First-principles data

At the r²SCAN+rVV10 level, Sc3Bi2Te [C2/m, no. 12] shows a crystallographic density Dx of 7.16 g/cm^3, an energy above the lowest-energy combination of other phases of 19 meV atom⁻¹, a cohesive energy per atom of 4.37 eV/atom and a density of states at the Fermi level of 0.40 per eV per atom.

According to r²SCAN+rVV10, TaMo2O6 [P42/mnm, no. 136] has a crystallographic density Dx of 7.55 g/cm^3, an energy above the lowest-energy combination of other phases of 58 meV atom⁻¹, a cohesive energy per atom of 6.58 eV/atom and a density of states at the Fermi level of 0.05 per eV per atom.

At the r²SCAN+rVV10 level, GaVF6 [R-3, no. 148] shows a crystallographic density Dx of 4.21 g/cm^3, an energy above the lowest-energy combination of other phases of 4 meV atom⁻¹ and a cohesive energy per atom of 4.75 eV/atom.

According to r²SCAN+D4, GaAl2Te3 [C2/m, no. 12] has a crystallographic density Dx of 4.45 g/cm^3 and an energy above the lowest-energy combination of other phases of 0 meV atom⁻¹.

At the r²SCAN+rVV10 level, Ti4MnBi2 [I4/mcm, no. 140] shows a crystallographic density Dx of 7.99 g/cm^3, an energy above the lowest-energy combination of other phases of -79 meV atom⁻¹, a cohesive energy per atom of 4.34 eV/atom and a density of states at the Fermi level of 0.40 per eV per atom.

According to r2SCAN meta-GGA, PaTaO5 [Pbcm] has a crystallographic density Dx of 8.15 g/cm^3, an energy above the lowest-energy combination of other phases of 16 meV atom⁻¹ and a cohesive energy per atom of 7.55 eV/atom.

According to r2SCAN meta-GGA, HgTl5Te2 [Pbam, no. 55] has a crystallographic density Dx of 9.59 g/cm^3, an energy above the lowest-energy combination of other phases of 38 meV atom⁻¹, a cohesive energy per atom of 2.17 eV/atom and a density of states at the Fermi level of 0.25 per eV per atom.

According to r²SCAN+rVV10, Zn2SiSe4 [I-4, no. 82] has a crystallographic density Dx of 4.93 g/cm^3, an energy above the lowest-energy combination of other phases of 13 meV atom⁻¹ and a cohesive energy per atom of 3.39 eV/atom.

According to r2SCAN meta-GGA, Sc2Co3Si [P63/mmc, no. 194] has a crystallographic density Dx of 5.90 g/cm^3, an energy above the lowest-energy combination of other phases of 15 meV atom⁻¹, a cohesive energy per atom of 5.00 eV/atom and a density of states at the Fermi level of 0.68 per eV per atom.

According to r2SCAN meta-GGA, Sc2Ni6C [P4/mmm] has a crystallographic density Dx of 7.13 g/cm^3, an energy above the lowest-energy combination of other phases of 38 meV atom⁻¹, a cohesive energy per atom of 5.15 eV/atom and a density of states at the Fermi level of 0.63 per eV per atom.

At the r2SCAN meta-GGA level, CuAu-I ordered InGaAs2 shows a crystallographic density Dx of 5.44 g/cm^3, an energy above the lowest-energy combination of other phases of 24 meV atom⁻¹ and a cohesive energy per atom of 3.14 eV/atom.

At the r2SCAN meta-GGA level, ScS2 [Immm, no. 71] shows a crystallographic density Dx of 3.11 g/cm^3 and a cohesive energy per atom of 5.02 eV/atom.

At the r²SCAN+U+rVV10 level, VB2O4 [P21/c] shows a crystallographic density Dx of 3.91 g/cm^3 and an energy above the lowest-energy combination of other phases of 58 meV atom⁻¹.

At the r²SCAN+rVV10 level, Y5BiP4 [R-3m, no. 166] shows a crystallographic density Dx of 5.34 g/cm^3, an energy above the lowest-energy combination of other phases of 19 meV atom⁻¹, a cohesive energy per atom of 5.57 eV/atom and a density of states at the Fermi level of 0.17 per eV per atom.

At the r2SCAN meta-GGA level, Al4SiO8 [P-1] shows a crystallographic density Dx of 3.47 g/cm^3, an energy above the lowest-energy combination of other phases of 47 meV atom⁻¹ and a cohesive energy per atom of 6.41 eV/atom. In experiments on Al4SiO8 (2:1 mullite, Pbam), the density is 3.125 g/cm³ (298 K, X-ray diffraction).

At the r2SCAN meta-GGA level, sodalite-type Sr4Al6O12S shows a crystallographic density Dx of 3.07 g/cm^3, an energy above the lowest-energy combination of other phases of 9 meV atom⁻¹ and a cohesive energy per atom of 6.10 eV/atom.

At the r2SCAN meta-GGA level, eta6-Cu5Sn4 [C2] shows a crystallographic density Dx of 8.37 g/cm^3, an energy above the lowest-energy combination of other phases of 27 meV atom⁻¹, a cohesive energy per atom of 3.59 eV/atom and a density of states at the Fermi level of 0.32 per eV per atom.

According to r²SCAN+U, ZnNiAs2O7 [P21/c, no. 14] has a crystallographic density Dx of 4.82 g/cm^3 and an energy above the lowest-energy combination of other phases of 21 meV atom⁻¹.

According to r2SCAN meta-GGA, PtSi2 [Pnnm] has a crystallographic density Dx of 8.70 g/cm^3, an energy above the lowest-energy combination of other phases of 42 meV atom⁻¹, a cohesive energy per atom of 5.42 eV/atom and a density of states at the Fermi level of 0.33 per eV per atom.

According to r²SCAN+rVV10, PbGa2Te4 [Cccm] has a crystallographic density Dx of 6.40 g/cm^3, an energy above the lowest-energy combination of other phases of 22 meV atom⁻¹ and a cohesive energy per atom of 3.14 eV/atom.

At the r2SCAN meta-GGA level, chalcopyrite-type zinc germanium phosphide shows a crystallographic density Dx of 4.17 g/cm^3, an energy above the lowest-energy combination of other phases of -40 meV atom⁻¹ and a cohesive energy per atom of 3.32 eV/atom. Experimentally, it has a density of 4.17 g/cm³ (chalcopyrite).

According to r2SCAN meta-GGA, AgCuZnSnTe4 [I-4, no. 82] has a crystallographic density Dx of 5.92 g/cm^3, an energy above the lowest-energy combination of other phases of 10 meV atom⁻¹ and a cohesive energy per atom of 2.84 eV/atom.

According to r2SCAN meta-GGA, NaAlTi3O8 [Cm] has a crystallographic density Dx of 3.82 g/cm^3, an energy above the lowest-energy combination of other phases of 3 meV atom⁻¹ and a cohesive energy per atom of 6.37 eV/atom.

At the r²SCAN+rVV10 level, FeCo3Al2 [P4/mmm, no. 123] shows a crystallographic density Dx of 7.00 g/cm^3, an energy above the lowest-energy combination of other phases of 22 meV atom⁻¹, a cohesive energy per atom of 4.98 eV/atom and a density of states at the Fermi level of 0.21 per eV per atom.

At the r²SCAN+rVV10 level, RbNaS [P4/nmm, no. 129] shows a crystallographic density Dx of 2.86 g/cm^3, an energy above the lowest-energy combination of other phases of -48 meV atom⁻¹ and a cohesive energy per atom of 2.98 eV/atom.

At the r²SCAN+rVV10 level, Ag2CuSbSe4 [I-4, no. 82] shows a crystallographic density Dx of 5.86 g/cm^3, an energy above the lowest-energy combination of other phases of 35 meV atom⁻¹, a cohesive energy per atom of 3.15 eV/atom and a density of states at the Fermi level of 0.02 per eV per atom.

According to r2SCAN meta-GGA, MnFeAl [P63/mmc, no. 194] has a crystallographic density Dx of 5.71 g/cm^3, an energy above the lowest-energy combination of other phases of 68 meV atom⁻¹, a cohesive energy per atom of 3.99 eV/atom and a density of states at the Fermi level of 0.28 per eV per atom.

According to r2SCAN meta-GGA, Fe3Ir5 [Cmmm, no. 65] has a crystallographic density Dx of 17.27 g/cm^3, an energy above the lowest-energy combination of other phases of 40 meV atom⁻¹, a cohesive energy per atom of 6.30 eV/atom and a density of states at the Fermi level of 0.82 per eV per atom.

According to DFT (PBEsol), Y2Os5P2 [P4/mmm, no. 123] has a crystallographic density Dx of 13.86 g/cm^3, an energy above the lowest-energy combination of other phases of 478 meV atom⁻¹ and a density of states at the Fermi level of 1.11 per eV per atom.

At the r2SCAN meta-GGA level, Ba2NiRuO6 [P-3m1, no. 164] shows a crystallographic density Dx of 6.74 g/cm^3, an energy above the lowest-energy combination of other phases of 38 meV atom⁻¹, a cohesive energy per atom of 5.22 eV/atom and a density of states at the Fermi level of 0.27 per eV per atom.

According to r²SCAN+rVV10, HgGeTe [Imm2, no. 44] has a crystallographic density Dx of 7.27 g/cm^3, an energy above the lowest-energy combination of other phases of 90 meV atom⁻¹, a cohesive energy per atom of 2.45 eV/atom and a density of states at the Fermi level of 0.01 per eV per atom.

At the r2SCAN meta-GGA level, In3GaO6 [R-3, no. 148] shows a crystallographic density Dx of 6.93 g/cm^3, an energy above the lowest-energy combination of other phases of 19 meV atom⁻¹ and a cohesive energy per atom of 4.57 eV/atom.